Relaxed structures from a DFT study of these cases:
- solid Ni(thd)2(phen); molecular crystal, an ordered model of a disordered crystal
- gaseous Ni(thd)2(phen); an ordered model of a disordered crystal

They can include metastable forms, forms that only their symmetry keeps from distorting, and reference structures, such as a clean host or a free molecule. Many lattices were held, and may come from another functional.

The crystal (NiC34H46N2O4, net moment 4 μB), relaxed in rev-vdW-DF2 with the lattice free:
{"group": "P-1", "cell": {"a": 9.724, "b": 10.409, "c": 16.293, "alpha": 89.75, "beta": 84.74, "gamma": 77.65}, "sites": [["C", "2i", 0.0328, 0.3399, 0.9225], ["C", "2i", 0.0356, 0.663, 0.6132], ["C", "2i", 0.0432, 0.3856, 0.8325], ["C", "2i", 0.0786, 0.1134, 0.4357], ["C", "2i", 0.0996, 0.2535, 0.417], ["C", "2i", 0.1077, 0.5523, 0.1894], ["C", "2i", 0.1191, 0.2691, 0.7767], ["C", "2i", 0.1298, 0.4938, 0.8261], ["C", "2i", 0.1303, 0.3169, 0.4966], ["C", "2i", 0.1465, 0.0223, 0.0624], ["C", "2i", 0.1686, 0.6069, 0.2525], ["C", "2i", 0.1719, 0.1107, 0.1214], ["C", "2i", 0.2231, 0.2428, 0.3487], ["C", "2i", 0.2273, 0.0055, 0.987], ["C", "2i", 0.2513, 0.8962, 0.7239], ["C", "2i", 0.2916, 0.778, 0.3526], ["C", "2i", 0.3075, 0.5598, 0.2744], ["C", "2i", 0.3323, 0.0796, 0.9702], ["C", "2i", 0.3395, 0.6123, 0.9952], ["C", "2i", 0.3489, 0.1671, 0.0332], ["C", "2i", 0.3511, 0.8152, 0.5826], ["C", "2i", 0.3552, 0.5588, 0.4205], ["C", "2i", 0.3559, 0.6874, 0.0622], ["C", "2i", 0.3616, 0.1867, 0.3674], ["C", "2i", 0.3688, 0.6337, 0.3393], ["C", "2i", 0.3704, 0.0398, 0.6301], ["C", "2i", 0.3726, 0.8973, 0.6566], ["C", "2i", 0.4228, 0.07, 0.8948], ["C", "2i", 0.4294, 0.6105, 0.9223], ["C", "2i", 0.4542, 0.2448, 0.0206], ["C", "2i", 0.4602, 0.7638, 0.0551], ["C", "2i", 0.4734, 0.3736, 0.6863], ["C", "2i", 0.4793, 0.8533, 0.1176], ["C", "2i", 0.4831, 0.1615, 0.3108], ["H", "2i", 0.012, 0.8823, 0.5176], ["H", "2i", 0.0207, 0.5637, 0.6295], ["H", "2i", 0.0231, 0.7419, 0.0706], ["H", "2i", 0.0241, 0.5787, 0.0365], ["H", "2i", 0.0417, 0.3187, 0.5445], ["H", "2i", 0.0571, 0.0642, 0.3799], ["H", "2i", 0.0634, 0.1871, 0.7806], ["H", "2i", 0.0646, 0.9664, 0.0773], ["H", "2i", 0.0654, 0.7072, 0.6682], ["H", "2i", 0.0777, 0.5788, 0.8659], ["H", "2i", 0.1061, 0.6943, 0.2847], ["H", "2i", 0.1114, 0.1261, 0.182], ["H", "2i", 0.1233, 0.654, 0.5643], ["H", "2i", 0.1308, 0.2978, 0.7116], ["H", "2i", 0.1394, 0.3056, 0.9427], ["H", "2i", 0.1407, 0.419, 0.4864], ["H", "2i", 0.1418, 0.528, 0.7623], ["H", "2i", 0.1493, 0.9329, 0.6982], ["H", "2i", 0.1729, 0.0521, 0.4597], ["H", "2i", 0.1822, 0.7874, 0.3805], ["H", "2i", 0.2119, 0.9351, 0.9408], ["H", "2i", 0.226, 0.2317, 0.7958], ["H", "2i", 0.2275, 0.2631, 0.5214], ["H", "2i", 0.2362, 0.4538, 0.8455], ["H", "2i", 0.2431, 0.5685, 0.4431], ["H", "2i", 0.2469, 0.8552, 0.5603], ["H", "2i", 0.254, 0.7961, 0.7468], ["H", "2i", 0.2565, 0.9598, 0.7768], ["H", "2i", 0.2597, 0.5524, 0.9994], ["H", "2i", 0.266, 0.0854, 0.61], ["H", "2i", 0.2876, 0.8329, 0.2944], ["H", "2i", 0.2888, 0.6885, 0.1201], ["H", "2i", 0.347, 0.8274, 0.3947], ["H", "2i", 0.3546, 0.7121, 0.6], ["H", "2i", 0.3757, 0.1593, 0.4312], ["H", "2i", 0.3905, 0.0997, 0.6814], ["H", "2i", 0.403, 0.4534, 0.4112], ["H", "2i", 0.4083, 0.5989, 0.4682], ["H", "2i", 0.41, 0.863, 0.1751], ["H", "2i", 0.4158, 0.4764, 0.6951], ["H", "2i", 0.4162, 0.9968, 0.8481], ["H", "2i", 0.4214, 0.5521, 0.868], ["H", "2i", 0.4266, 0.3275, 0.6381], ["H", "2i", 0.4323, 0.8155, 0.5309], ["H", "2i", 0.4515, 0.0434, 0.5786], ["H", "2i", 0.4578, 0.3216, 0.7444], ["N", "2i", 0.2715, 0.1803, 0.1075], ["N", "2i", 0.4686, 0.3218, 0.0848], ["Ni", "2i", 0.328, 0.3124, 0.184], ["O", "2i", 0.1703, 0.4531, 0.144], ["O", "2i", 0.1891, 0.284, 0.2778], ["O", "2i", 0.3904, 0.4542, 0.2457], ["O", "2i", 0.4845, 0.1822, 0.2333]]}

A free molecule (34 C, 46 H, 2 N, 1 Ni and 4 O atoms, net moment 2 μB), relaxed in rev-vdW-DF2:
87
pbc="F F F"
H -5.965 -1.591 -3.569
H -5.956 -3.426 -1.915
H -4.843 0.512 -4.519
H -4.82 -4.582 0.076
H -2.939 2.138 -4.374
H -2.905 -4.599 1.695
H 0.229 3.305 1.887
H 3.35 -1.793 -0.252
H -1.185 1.818 -2.585
H -1.144 -2.796 1.532
H -0.871 0.623 4.174
H -2.339 -0.003 3.378
H -2.48 1.051 4.822
H -1.934 3.492 4.656
H -1.38 4.224 3.132
H -0.311 3.112 4.035
H -4.004 2.625 3.546
H -3.879 1.582 2.095
H -3.486 3.319 1.985
H 2.323 3.98 1.625
H 1.164 4.991 0.715
H 2.88 4.952 0.245
H 0.52 4.344 -1.693
H 1.292 2.922 -2.455
H 2.257 4.386 -2.1
H 2.898 1.454 -1.112
H 3.897 2.923 -0.862
H 3.375 1.94 0.533
H 1.789 -3.435 2.681
H 0.739 -2.157 3.362
H 2.297 -2.551 4.146
H 4.506 -1.063 1.506
H 4.047 -2.786 1.634
H 4.453 -1.857 3.096
H 2.972 0.741 2.448
H 2.897 -0.103 4.019
H 1.39 0.303 3.135
H 1.178 -0.453 -3.886
H 2.71 -0.905 -4.699
H 2.729 0.19 -3.288
H 4.012 -3.105 -1.942
H 4.404 -1.374 -2.159
H 4.324 -2.456 -3.569
H 2.149 -3.363 -4.412
H 0.615 -2.929 -3.594
H 1.777 -4.023 -2.795
O -1.738 0.763 1.051
O 0.417 1.285 -0.74
O 0.471 -0.926 1.156
O 0.376 -1.34 -1.66
C -5.163 -1.663 -2.83
C -5.158 -2.68 -1.914
C -4.066 0.402 -3.759
C -4.043 -3.815 0.036
C -3.016 1.3 -3.679
C -2.986 -3.826 0.929
C -0.089 2.478 1.263
C 2.293 -1.55 -0.252
C -4.128 -0.672 -2.844
C -4.114 -2.795 -0.939
C -2.032 1.134 -2.687
C -1.998 -2.827 0.85
C -3.089 -0.759 -1.887
C -3.077 -1.832 -0.935
C -1.222 1.748 1.68
C 0.636 2.243 0.08
C 1.692 -1.273 0.991
C 1.619 -1.578 -1.491
N -2.071 0.134 -1.813
N -2.041 -1.859 -0.06
C -1.91 0.867 3.897
C -1.354 3.304 3.737
C -3.423 2.428 2.63
C 2.046 4.338 0.621
C 1.441 3.74 -1.736
C 3.07 2.319 -0.456
C 1.782 -2.45 3.177
C 3.956 -1.799 2.114
C 2.432 -0.028 3.022
C 2.238 -0.695 -3.725
C 3.862 -2.229 -2.594
C 1.684 -3.133 -3.439
C -1.959 2.112 2.989
C 1.794 3.175 -0.345
C 2.491 -1.392 2.308
C 2.376 -1.917 -2.795
Ni -0.732 -0.309 -0.329

A free molecule (34 C, 46 H, 2 N, 1 Ni and 4 O atoms, net moment 2 μB), relaxed in rev-vdW-DF2:
87
pbc="F F F"
H -4.644 -5.087 1.851
H -4.949 -3.521 3.739
H -3.465 -5.663 -0.354
H -4.313 -1.316 4.885
H -1.791 -4.982 -2.093
H -2.91 0.763 4.833
H -0.526 1.93 -3.239
H 3.41 0.658 1.559
H -0.562 -2.792 -1.823
H -1.307 1.114 2.912
H -2.064 3.754 -0.413
H -3.21 2.563 0.254
H -3.812 3.93 -0.738
H -3.386 3.977 -3.205
H -2.47 2.69 -4.022
H -1.635 3.835 -2.933
H -4.409 0.925 -1.299
H -4.104 0.971 -3.057
H -5.003 2.302 -2.277
H 2.976 -0.322 -1.676
H 2.987 1.412 -2.075
H 3.778 0.251 -3.176
H 0.613 1.164 -5.002
H 2.391 1.165 -5.064
H 1.547 2.297 -3.984
H 0.634 -1.352 -4.467
H 2.411 -1.296 -4.628
H 1.671 -1.957 -3.141
H 1.253 3.046 3.367
H -0.044 3.417 2.193
H 1.268 4.597 2.485
H 3.983 2.664 0.762
H 3.651 2.662 2.518
H 3.565 4.18 1.594
H 2.107 3.16 -0.893
H 1.68 4.647 -0.005
H 0.44 3.388 -0.314
H 4.913 -0.893 1.023
H 5.298 -2.262 2.091
H 4.603 -0.776 2.779
H 1.777 -3.286 2.832
H 2.75 -2.186 3.846
H 3.501 -3.65 3.153
H 3.947 -3.809 0.659
H 3.505 -2.461 -0.427
H 2.223 -3.448 0.321
O -2.011 0.527 -0.62
O 0.512 -0.584 -1.336
O 0.202 1.226 0.92
O 0.913 -1.512 1.26
C -4.068 -4.159 1.897
C -4.237 -3.293 2.942
C -2.914 -4.723 -0.267
C -3.611 -1.131 4.069
C -1.991 -4.348 -1.228
C -2.837 0.016 4.041
C -0.604 1.223 -2.42
C 2.38 0.37 1.386
C -3.142 -3.877 0.84
C -3.489 -2.073 3.023
C -1.299 -3.13 -1.09
C -1.939 0.224 2.977
C -2.394 -2.676 0.894
C -2.563 -1.773 1.995
C -1.759 1.291 -1.612
C 0.435 0.286 -2.272
C 1.444 1.4 1.176
C 2.075 -1.007 1.428
N -1.5 -2.316 -0.059
N -1.804 -0.649 1.984
C -2.995 3.2 -0.616
C -2.561 3.257 -3.082
C -4.175 1.586 -2.145
C 2.917 0.399 -2.503
C 1.524 1.275 -4.393
C 1.576 -1.185 -3.918
C 1.031 3.524 2.399
C 3.351 3.099 1.553
C 1.497 3.562 -0.069
C 4.573 -1.452 1.909
C 2.775 -2.843 2.961
C 3.214 -3.003 0.488
C -2.857 2.342 -1.89
C 1.601 0.22 -3.284
C 1.861 2.886 1.267
C 3.179 -2.053 1.702
Ni -0.588 -0.528 0.343
